Simulation summary

At the HLE16 level, C₂H₆N₁₀O₂ in P1̄, triclinic shows a computed E_gap of 3.6 eV.
According to TM, KUO₃ in Pm3̄m, cubic has a cell volume per atom of 16 Å³/atom.
According to PET-OMAD-S (machine-learned potential), Cu₂CdSnSe₃Te in Ama2, orthorhombic has a ΔEf of -0.3 eV atom⁻¹.
According to vdW-DF, Sc5Pt4Si in P4/mmm (remark: doubtful: it includes the strain energy of another functional's geometry) has a ΔEf of -1.1 eV atom⁻¹.
At the r2SCAN meta-GGA level, Nb₂V₃Mo in R3̄m, rhombohedral (-1% (0001) biaxial strain) (remark: doubtful: the average over energy may be far from the value at the Fermi level itself, and can even change the other way) shows an average DOS within approximately ±0.2 eV of the Fermi level of 0.682 states/eV per atom.
According to rSCAN, Sr2PdH4 in I4/mmm has a ΔEf of -0.6 eV atom⁻¹.
According to LAK, MgScGa₆ in P4/mmm, tetragonal has an average DOS within approximately ±0.2 eV of the Fermi level of 0.420 states/eV per atom.
At the r2SCAN meta-GGA level, PtTl2F6 in P-3m1 (+3% uniaxial strain along [1-100], other dimensions held) shows a median ħω of optical transitions of 7.177 eV, a strain energy of 1.316 meV per atom and a uniaxial stress (tension positive) of 1.457 GPa.
At the vdW-DF-cx level, Mg2HgZnS4 in R3m shows a ΔEf of -1.2 eV atom⁻¹.
At the DFT (PBEsol) level, MnFePtNi in P4mm, tetragonal (external pressure of 12 GPa) (remark: not the ground state; doubtful: the cell's symmetry or starting geometry may have kept it from a lower structure) shows a magnetic moment of 1.3 μ_B/atom.
According to SOGGA, C₆H₈Br₂N₂Ni in P2/c, monoclinic (at the lattice parameters of C₆H₈Cl₂N₂Ni) has an electron effective mass m* of 1.74 mₑ.
At the DFT (PBEsol) level, Ti3N2O in C2/m (on the lattice of Ti3C2O) shows a Debye temperature from elastic wave velocities of 789.2 K.